Calculated properties

Task: estimate the PBEsol result for SnGe2SSeTe (space group Cm, #8).
Answer: ω_max(Γ) of the simulation cell 241.2 cm⁻¹ and excess enthalpy over a mechanical mixture of Cm Ge3SSeTe and Cm Sn3SSeTe 13.91 meV atom⁻¹

Q: What does LDA (VWN) give for Zr5Al (space group Cmmm, #65) (remark: doubtful: the average over energy may be far from the value at the Fermi level itself, and can even change the other way)?
A: The density of electronic states g(E) within roughly 0.2 eV on either side of the Fermi level is 1.135 states/eV per atom.

Task: estimate the PBEsol result for Rb2ZnO2 (space group Ibam, #72) (on the lattice of K2ZnO2).
Answer: static k value 11.4

Task: estimate the SevenNet-0 (machine-learned potential) result for ZrGaSe (space group P4/nmm, #129) (remark: without LO-TO splitting).
Answer: highest phonon wavenumber at q = 0 (without LO–TO splitting) 193 cm⁻¹

Q: What does r2SCAN give for CaPdRuSi2 (space group F222, #22)?
A: The density of electronic states g(E) within roughly 0.4 eV on either side of the Fermi level is 0.372 states/eV per atom and the ω_max(Γ) of the simulation cell is 403.8 cm⁻¹.

Q: What does vdW-DF2 give for Sr4ZrPb3O12 (space group P-1, #2)?
A: The calculated energy band gap is 1.41 eV.

Task: estimate the MACE-MPA-0 (machine-learned potential) result for Ba3Mg3Sb2AsH3 (space group R3).
Answer: G_H 24.94 GPa, modulus of elasticity (Hill average) 59.99 GPa, elastic stiffness coefficient c11 87.89 GPa, elastic stiffness coefficient c12 33.81 GPa, elastic stiffness coefficient c13 16.97 GPa and elastic stiffness coefficient c33 33.47 GPa

Q: What does MN15-L give for Cs3SO4F (space group P-43m, #215)?
A: The calculated direct gap E_g,dir is 3.865 eV.

Q: What does PBEsol give for CdZn5S4Te2 (space group P3m1, #156)?
A: The bulk modulus B_0 is 62 GPa.

Task: estimate the PBEsol result for BaCuAlSi2 (space group I-4m2, #119).
Answer: bulk modulus B_0 79 GPa

Task: estimate the r2SCANh result for La4Y2O9 (space group P3m1, #156).
Answer: calculated direct gap E_g,dir 5.220 eV

Q: What does PBEsol give for MgZnGeO4 (space group Imma, #74)?
A: The average electron effective mass is 0.27 m₀.